Computed values

- β-Si3N4(0001) with 6.0 NH2 and 6.0 NH per nm², surface N atom (bonded to 2 H and Si, and to Ti of the adsorbate; donating an H bond to Cl, donating an H bond to N; level with the adsorbate-free surface's top heavy atom) beside the adsorbed product of the step Hf-N-H* + TiCl4 → Hf-N-TiCl3* + HCl (earlier: HfCl4 binds at N-H and loses Cl as HCl, then NH3 replaces the grafted group's Cl with NH2, releasing HCl (three times)), coverage 0.67 per nm²: HSE06 ΔSCF on r2SCAN+rVV10 geometries (remark: its lab check passed, but had no case like this; the product may have lower forms) binding energy E_b of the nitrogen 1s level with respect to the vacuum level of the surface without adsorbates (calibrated to one measured line) 401.73 eV, N 1s chemical shift referenced to the substrate's own N 1s line 1.30 eV
- clean TiN(100) surface, surface N atom (bonded to 5 Ti, and to W of the adsorbate; level with the adsorbate-free surface's top heavy atom) beside the adsorbed product of the step WCl5 → WCl4* + Cl*, adsorption density 0.86 nm⁻²: PBEsol ΔSCF on r2SCAN+rVV10 geometries (remark: its lab check passed, but had no case like this; may be in another magnetic state; the product may have lower forms) E_B(N 1s) (E_F = 0, calibrated to one experimental line) 398.22 eV, N 1s chemical shift referenced to the substrate's own N 1s line 0.79 eV